Computed values

| formula | symmetry | case | method | result |
|---|---|---|---|---|
| triclinic C4H6N4O3S2 | P-1, no. 2 | - | HSE06+D3(BJ) | electron effective mass m* 2.69 m0 |
| tetragonal Nb2SnCaO8 | I-4m2, no. 119 | - | PBEsol | hole effective mass (harmonic mean over directions) 4.398 m0; median of the energy distribution of optical transitions 7.077 eV |
| orthorhombic AgNaS | Cmme, no. 67 | - | DD-r2SCANH | theoretical band-gap energy 3.88 eV |
| Mg3VNi4 | R-3m | - | BEEF-vdW | DOS within ~0.2 eV of E_F 0.805 states/eV per atom |
| tetragonal RhPtMnTa | I-4m2, no. 119 | - | PBEsol | magnetic moment per atom 0.00 μ_B/atom |
| orthorhombic Co5WNb2 | Imm2, no. 44 | - | MACE-MPA-0 (machine-learned potential) | volume per atom 13.0 Å^3/atom |
| orthorhombic ScHg2RbTe4 | I222, no. 23 | +2.25% shear strain between [010] and [100] | HSE06 | theoretical band-gap energy 2.06 eV |
| monoclinic C4H3ClN2 | P21/c, no. 14 | - | rVV10 | volume per atom 11.4 Å^3/atom |